{"compound": "Cd2AsBr", "space_group": "P3m1, no. 156", "method": "PBEsol", "V/N [Å³ per atom]": 30.3}
{"compound": "tantalum niobium vanadium oxide TaNbV2O10", "space_group": "P1, no. 1", "method": "PET-OMAD-S (machine-learned potential)", "V/N [Å³ per atom]": 12.9}